First-principles data

At the HSE level, zirconium(IV) telluride in P21/m shows a volume of 29.1 Å³/atom.
According to PET-MAD-S 1.6+D3(BJ) (machine-learned potential), Ba2PtSe in R-3m has a volume of 33.9 Å³/atom.